Calculated properties

a hexagonal GeSb2Te4(10-11) slab (space group R-3m) (3.7 Å film) was studied in PBE (remark: doubtful), where its DOS within ~0.2 eV of E_F equals 0.516 states/eV per atom.